We ran ωB97M-V/SMD//B3LYP-D4 on the aqueous cleavage of the Si-O bond of Si(OSiH3)(CH3)2-OSiH3 (a cluster model of a low-k organosilicate) by acid hydrolysis with H3O⁺ (3 further explicit waters, etchant at 1 mol/L, associative path) (remark: this method missed its lab check; the change with temperature is unreliable; probably too high, as the hydronium must stay beside the bond) and found that its free energy of activation ΔG_act (80 °C, max. rise from reactants or any prior minimum) is 97.2 kJ/mol, its log10 of the Eyring rate constant per bond (s⁻¹) at 80 °C and 1 M etchant is -1.5, its free energy of activation ΔG_act (160 °C, max. rise from reactants or any prior minimum) is 111.3 kJ/mol and its log10 of the Eyring rate constant per bond (s⁻¹) at 160 °C and 1 M etchant is -0.5.
We ran ωB97M-V/SMD//B3LYP-D4 on the aqueous cleavage of the Si-O bond of Si(OSiH3)2Cl-OSiH3 (a cluster model of SiO2) by water (helped by H3PO4) (3 further explicit waters, etchant at 1 mol/L, associative path) (remark: this method missed its lab check; the change with temperature is unreliable) and found that its free energy of activation ΔG_act (80 °C, max. rise from reactants or any prior minimum) is 96.0 kJ/mol, its log10 of the Eyring rate constant per bond (s⁻¹) at 80 °C and 1 M etchant is -1.3, its free energy of activation ΔG_act (160 °C, max. rise from reactants or any prior minimum) is 115.2 kJ/mol and its log10 of the Eyring rate constant per bond (s⁻¹) at 160 °C and 1 M etchant is -0.9.
We ran ωB97M-V/SMD//B3LYP-D4 on H2SO4 attack on a Si(OSiH3)2(OH)-OSiH3 cluster representing SiO2 with Si–O bond rupture in aqueous medium (reactants plus 3 explicit H2O, preformed etchant complex conc. 1 M, associative mechanism) (remark: this method missed its lab check; the change with temperature is unreliable) and found that its free energy of activation ΔG_act (80 °C, max. rise from reactants or any prior minimum) is 80.8 kJ/mol, its log10 of the Eyring rate constant per bond (s⁻¹) at 80 °C and 1 M preassociated etchant is 0.9, its free energy of activation ΔG_act (160 °C, max. rise from reactants or any prior minimum) is 98.5 kJ/mol and its log10 of the Eyring rate constant per bond (s⁻¹) at 160 °C and 1 M preassociated etchant is 1.1.
When the aqueous cleavage of the Si-O bond of Si(CH2SiH3)(OH)2-OSiH3 (a cluster model of a low-k film or a silane's monolayer) by HF with H3O⁺ (reactants plus 3 explicit H2O, preformed etchant complex conc. 1 M, associative mechanism) is calculated with ωB97M-V/SMD//B3LYP-D4 (remark: this method missed its lab check; the change with temperature is unreliable), the free energy of activation ΔG_act (80 °C, max. rise from reactants or any prior minimum) is 79.0 kJ/mol and the log10 of the Eyring rate constant per bond (s⁻¹) at 80 °C and 1 M preassociated etchant is 1.2.
When Si–Si bond rupture in aqueous medium with HF as the etching species (silicon represented by the cluster Si(OH)F2–SiH3) (with 3 extra explicit water molecules and 1 M etchant, via an associative route) is calculated with ωB97M-V/SMD//B3LYP-D4 (remark: this method missed its lab check; the change with temperature is unreliable), the free energy of activation ΔG_act (80 °C, max. rise from reactants or any prior minimum) is 105.9 kJ/mol and the log10 of the Eyring rate constant per bond (s⁻¹) at 80 °C and 1 M etchant is -2.8.
We ran ωB97M-V/SMD//B3LYP-D4 on the aqueous cleavage of the Si-N bond of SiF3-NHSiH3 (a cluster model of silicon nitride) by NH3 (3 further explicit waters, etchant at 1 mol/L, associative path) (remark: this method missed its lab check; the change with temperature is unreliable; ωB97M-V's Si-N barriers are far below those from measured etch rates) and found that its free energy of activation ΔG_act (80 °C, max. rise from reactants or any prior minimum) is 57.0 kJ/mol and its log10 of the Eyring rate constant per bond (s⁻¹) at 80 °C and 1 M etchant is 4.4.
When aqueous Si–N cleavage in a silicon nitride cluster model (ring Si(OH)2NH(SiH2NH)2, site Si(OH)2-NH, etching species HF2⁻) (with 3 extra explicit water molecules and 1 M etchant, via an associative route) is calculated with ωB97M-V/SMD//B3LYP-D4 (remark: this method missed its lab check; the change with temperature is unreliable; ωB97M-V's Si-N barriers are far below those from measured etch rates), the free energy of activation ΔG_act (80 °C, max. rise from reactants or any prior minimum) is 68.9 kJ/mol and the log10 of the Eyring rate constant per bond (s⁻¹) at 80 °C and 1 M etchant is 2.7.
When the aqueous cleavage of the Si-N bond of Si(NHSiH3)3-NH2 (a cluster model of silicon nitride) by H2O2 (keeping its O-O bond) (with 3 extra explicit water molecules and 1 M etchant, via an associative route) is calculated with ωB97M-V/SMD//B3LYP-D4 (remark: this method missed its lab check; the change with temperature is unreliable; ωB97M-V's Si-N barriers are far below those from measured etch rates), the free energy of activation ΔG_act (80 °C, max. rise from reactants or any prior minimum) is 65.5 kJ/mol and the log10 of the Eyring rate constant per bond (s⁻¹) at 80 °C and 1 M etchant is 3.2.
When the Ga–P oxidation reaction between HO2⁻ and the Ga(OH)2(H2O)–PH2 molecular cluster model of GaP in aqueous solution (1 M etchant, +3 explicit H2O, multi-step oxidation) is calculated with ωB97M-V/SMD//B3LYP-D4 (remark: this method missed its lab check; the change with temperature is unreliable; B3LYP-D4 and ωB97M-V disagree, so the saddle may be misplaced; probably too high, as this functional overestimates saddles with a long O-O bond; the metal has fewer neighbors than in many solids, so may react far more easily than its film; the metal may hold too few waters; ωB97M-V's barriers on metals are below measured ones), the free energy of activation ΔG_act (80 °C, max. rise from reactants or any prior minimum) is 105.6 kJ/mol and the log10 of the Eyring rate constant per bond (s⁻¹) at 80 °C and 1 M etchant is -2.8.
We ran ωB97M-V/SMD//B3LYP-D4 on the aqueous cleavage of the Si-N bond of Si(NH2)3-NH2 (a cluster model of silicon nitride) by water (helped by acetic acid) (with 3 extra explicit water molecules and 1 M etchant, via an associative route) (remark: this method missed its lab check; the change with temperature is unreliable; ωB97M-V's Si-N barriers are far below those from measured etch rates) and found that its free energy of activation ΔG_act (80 °C, max. rise from reactants or any prior minimum) is 36.5 kJ/mol and its log10 of the Eyring rate constant per bond (s⁻¹) at 80 °C and 1 M etchant is 7.5.
We ran ωB97M-V/SMD//B3LYP-D4 on the aqueous oxidation of the Si-Si bond of Si(SiH3)2(OH)-SiH3 (a cluster model of silicon) by H2O2 (1 further explicit water, etchant at 1 mol/L, multistep oxidation) (remark: this method missed its lab check; the change with temperature is unreliable) and found that its free energy of activation ΔG_act (80 °C, max. rise from reactants or any prior minimum) is 133.8 kJ/mol and its log10 of the Eyring rate constant per bond (s⁻¹) at 80 °C and 1 M etchant is -6.9.
We ran ωB97M-V/SMD//B3LYP-D4 on the aqueous cleavage of the Si-H bond of Si-H at a corner of a ten-atom cage cut from silicon and capped with H, as on a (111) face (a cluster model of silicon) by water (3 further explicit waters, in pure water, associative path) (remark: this method missed its lab check; the change with temperature is unreliable) and found that its free energy of activation ΔG_act (80 °C, max. rise from reactants or any prior minimum) is 158.3 kJ/mol, its decadic logarithm of the Eyring–Polanyi rate per bond in s⁻¹ at 80 °C in neat water is -10.5, its free energy of activation ΔG_act (160 °C, max. rise from reactants or any prior minimum) is 172.6 kJ/mol and its decadic logarithm of the Eyring–Polanyi rate per bond in s⁻¹ at 160 °C in neat water is -7.9.
We ran ωB97M-V/SMD//B3LYP-D4 on the aqueous cleavage of the B-N bond of B(OH)2-NHBH2 (a cluster model of boron nitride) by acid hydrolysis with H3O⁺ (with 3 extra explicit water molecules and 1 M etchant, via an associative route) (remark: this method missed its lab check; the change with temperature is unreliable; probably too high, as the hydronium must stay beside the bond) and found that its free energy of activation ΔG_act (80 °C, max. rise from reactants or any prior minimum) is 114.4 kJ/mol, its log10 of the Eyring rate constant per bond (s⁻¹) at 80 °C and 1 M etchant is -4.0, its free energy of activation ΔG_act (160 °C, max. rise from reactants or any prior minimum) is 130.0 kJ/mol and its log10 of the Eyring rate constant per bond (s⁻¹) at 160 °C and 1 M etchant is -2.7.
We ran ωB97M-V/SMD//B3LYP-D4 on the aqueous cleavage of the Si-C bond of SiF-CH2 at a corner of the cage Si4(CH2)6, whose other corners bear H (a cluster model of SiC) by F⁻ (with 3 extra explicit water molecules and 1 M etchant, via an associative route) (remark: this method missed its lab check; the change with temperature is unreliable) and found that its free energy of activation ΔG_act (80 °C, max. rise from reactants or any prior minimum) is 174.8 kJ/mol and its log10 of the Eyring rate constant per bond (s⁻¹) at 80 °C and 1 M etchant is -13.0.
When the splitting of Zr(OH)3-OZr(OH)3 (model cluster for ZrO2) at its Zr–O bond by aqueous HF with two etchant molecules taking part (extra explicit H2O: 3, etchant: 1 mol/L, preassociated, pathway: metal binds incoming ligand first) is calculated with ωB97M-V/SMD//B3LYP-D4 (remark: this method missed its lab check; the change with temperature is unreliable; the metal has fewer neighbors than in many solids, so may react far more easily than its film; the metal may hold too few waters; ωB97M-V's barriers on metals are below measured ones; forms with a further bridge, which can be much lower, were left out), the free energy of activation ΔG_act (80 °C, max. rise from reactants or any prior minimum) is 57.8 kJ/mol and the log10 of the Eyring rate constant per bond (s⁻¹) at 80 °C and 1 M preassociated etchant is 4.3.
When HF attack on a Si(OSiH3)2(OH)-OSiH3 cluster representing SiO2 with Si–O bond rupture in aqueous medium (with 3 extra explicit water molecules and 1 M etchant, via an associative route) is calculated with ωB97M-V/SMD//B3LYP-D4 (remark: this method missed its lab check; the change with temperature is unreliable), the free energy of activation ΔG_act (80 °C, max. rise from reactants or any prior minimum) is 70.4 kJ/mol and the log10 of the Eyring rate constant per bond (s⁻¹) at 80 °C and 1 M etchant is 2.5.